Calculated properties

## hydroxylated α-Al₂O₃(0001) surface with 15.3 bridging OH groups per nm², surface Al atom (bonded to 5 O; 1.4 Å below the adsorbate-free surface's top heavy atom) beside intact adsorbed BCl3, surface coverage 0.73 nm⁻²
HSE06 ΔSCF on r2SCAN+rVV10 geometries results
remark: its lab check passed, but had no case like this; a bond of the surface opens
Al 2p3/2 chemical shift referenced to the substrate's own Al 2p3/2 line: 0.50 eV

## pristine NiAl (110) facet, surface Al atom (bonded to 6 Ni and 3 Al, and to Cl and Mo of the adsorbate; 0.1 Å above the adsorbate-free surface's top heavy atom) beside reacted MoOCl4 (split into Cl3MoO (on Al and Ni) and Cl (on Al and Ni)), surface coverage 1.08 nm⁻²
RPBE ΔSCF on r2SCAN+rVV10 geometries results
remark: its lab check passed, but had no case like this; other products may be lower
Al 2p3/2 chemical shift referenced to the substrate's own Al 2p3/2 line: 0.48 eV